First-principles data

* trigonal Nb5Mo4 (space group P-3m1): DFT (r2SCAN) volume 16.8 A^3/atom
* rhombohedral LiVO3 (space group R-3): PET-MAD-S 1.6 (machine-learned potential) volume 9.7 A^3/atom